DFT (r2SCAN) predicts that YAg2IO6 (space group R-3, #148) has a formation enthalpy of -1.21 eV/atom.
DFT (r2SCAN) gives NiPd4ZnGa2 (space group P4/mmm, #123) a formation enthalpy of -0.49 eV/atom.